Calculated properties

r²SCAN gives NiCd in Fd-3m a ρ_calc of 9.33 g/cm³, a decomposition energy (negative if stable) of 15 meV atom⁻¹, a cohesive energy per atom of 2.87 eV atom⁻¹ and a total DOS at the Fermi energy of 0.60 per eV per atom.
r²SCAN predicts that YCu2Ge2 in I4/mmm has a ρ_calc of 7.19 g/cm³, a decomposition energy (negative if stable) of -46 meV atom⁻¹, a cohesive energy per atom of 4.49 eV atom⁻¹ and a total DOS at the Fermi energy of 0.22 per eV per atom.
r²SCAN predicts that Sr2Cu2CoO2S2 in I4/mmm has a ρ_calc of 5.38 g/cm³, a decomposition energy (negative if stable) of 65 meV atom⁻¹ and a cohesive energy per atom of 4.64 eV atom⁻¹.
r2SCAN+rVV10 gives SnGeSe2 in Pmc2_1 a ρ_calc of 5.73 g/cm³, a decomposition energy (negative if stable) of 21 meV atom⁻¹ and a cohesive energy per atom of 3.57 eV atom⁻¹.
r²SCAN gives BaNi2As4 in Fddd a ρ_calc of 6.30 g/cm³, a decomposition energy (negative if stable) of 36 meV atom⁻¹, a cohesive energy per atom of 3.82 eV atom⁻¹ and a total DOS at the Fermi energy of 0.44 per eV per atom.
r²SCAN predicts that chalcopyrite CaGeN2 has a ρ_calc of 4.45 g/cm³, a decomposition energy (negative if stable) of 7 meV atom⁻¹ and a cohesive energy per atom of 4.68 eV atom⁻¹.
r²SCAN predicts that MnCuAl2 in P4/mmm has a ρ_calc of 5.37 g/cm³, a decomposition energy (negative if stable) of -2 meV atom⁻¹, a cohesive energy per atom of 3.86 eV atom⁻¹ and a total DOS at the Fermi energy of 0.30 per eV per atom.
r²SCAN predicts that KPaO3 in Pm-3m has a ρ_calc of 6.39 g/cm³, a decomposition energy (negative if stable) of -63 meV atom⁻¹ and a cohesive energy per atom of 6.52 eV atom⁻¹.
r²SCAN predicts that Mn3Os5 in Cmmm has a ρ_calc of 17.04 g/cm³, a decomposition energy (negative if stable) of 100 meV atom⁻¹, a cohesive energy per atom of 6.27 eV atom⁻¹ and a total DOS at the Fermi energy of 0.76 per eV per atom.
r²SCAN predicts that hexagonal Laves phase CaMg2 has a ρ_calc of 1.75 g/cm³, a decomposition energy (negative if stable) of -55 meV atom⁻¹, a cohesive energy per atom of 1.97 eV atom⁻¹ and a total DOS at the Fermi energy of 0.56 per eV per atom.
r2SCAN+U gives monoclinic zinc molybdate a ρ_calc of 5.72 g/cm³ and a decomposition energy (negative if stable) of -29 meV atom⁻¹. In the lab, ZnMoO4 (P-1) shows a density of 4.34 g/cm³.
r²SCAN gives ScRuGe in P-62m a ρ_calc of 7.52 g/cm³, a decomposition energy (negative if stable) of -119 meV atom⁻¹, a cohesive energy per atom of 5.58 eV atom⁻¹ and a total DOS at the Fermi energy of 0.28 per eV per atom.